Computed values

Sr2PdPtH8 (space group No. 12) / LAK / calculated band gap 2.3 eV
ZrNb3C2N2 (space group No. 123) / r²SCAN / density 7.710 g/cm³ / mean distance to the nearest neighbour 2.240 Å / lattice constant a 4.504 Å / lattice constant c 4.479 Å / mean distance from the Zr site to its 6 nearest neighbours 2.248 Å
PbCdSTe (space group No. 160) / BEEF-vdW / volume 36 Å³/atom
LiGaTe2 (space group No. 140) / PET-OMAD-S (machine-learned potential) / energy of formation -0.5 eV/atom
SrNiAgGa (space group No. 160) / LDA (VWN) / density of states within about 0.2 eV of the Fermi level 0.546 states/eV per atom / mean Fermi velocity 5.838 10⁵ m/s
Ru2AlSi (space group No. 225), [110] axis strained uniaxially by +0.5% / r2SCAN+rVV10 / density of states within about 0.2 eV of the Fermi level 0.392 states/eV per atom / mean Fermi velocity 6.646 10⁵ m/s
CsLiH4N2 (space group No. 6) / r²SCAN / mean electron mass 0.48 m_e
NiGeSb (space group No. 166), lattice parameters set to NiSnSb values / HISS+SOC / calculated band gap 0.0 eV
TiNbAl2 (space group No. 31) / r²SCAN / mean distance from Nb to its 12 nearest neighbours 2.869 Å
ZnMn2SnO6 (space group No. 146) / PET-OMat-S (machine-learned potential) / volume 11 Å³/atom
Cu2MgSnS2Se2 (space group No. 5) / GGA-PBEsol / shear modulus (Hill average) 22.31 GPa / Young's modulus (Hill average) 60.21 GPa / Poisson's ratio (Hill average) 0.350 / longitudinal speed of sound in a polycrystal 4.542 km/s / transverse speed of sound in a polycrystal 2.184 km/s / elastic Debye temperature 261.5 K
VRu2Zn (space group No. 123) / PBEsol+SOC / density of states within about 0.2 eV of the Fermi level 0.701 states/eV per atom
ZnGa2STe2Se (space group No. 1) / r²SCAN / volume 27 Å³/atom
SrWS4 (space group No. 88) / r2SCAN+SOC / energy of formation -1.2 eV/atom
GeSe2 (space group No. 186), lattice parameters set to SnSe2 values / optB88-vdW (remark: without LO-TO splitting) / top optical phonon 235 cm-1
Ta5Ru3 (space group No. 123) / GGA-PBEsol / volume 16 Å³/atom
BaPtZnIn (space group No. 160), [0001] axis strained uniaxially by -0.75% / HSE / volume 27 Å³/atom
Lu3InS (space group Pm-3m) / PET-MAD-S 1.6 (machine-learned potential) / lowest optical phonon at the zone centre (negative if imaginary) 65.61 cm⁻¹
Hf6PtAl2 (space group No. 189), biaxial ε∥ = -2%, (11-20) plane / r²SCAN / lowest optical phonon at the zone centre (negative if imaginary) 82.56 cm⁻¹
In3NAs2 (space group No. 156) / DFT-LDA / density of states within about 0.2 eV of the Fermi level 0.133 states/eV per atom
Pt2AgZn (space group No. 47) / GGA-PBEsol (remark: without LO-TO splitting) / top optical phonon 202 cm-1
Sc2Ag2AlGa (space group No. 38) / r²SCAN / calculated band gap 0.0 eV
GeSi3 (space group No. 63), biaxial ε∥ = -0.75%, (001) plane / GW (G0W0 from HSE06) / calculated smallest direct gap 1.196 eV
Cu2ZnSiSe2Te2 (space group No. 42), [001] axis strained uniaxially by +2% / r²SCAN / calculated smallest direct gap 0.421 eV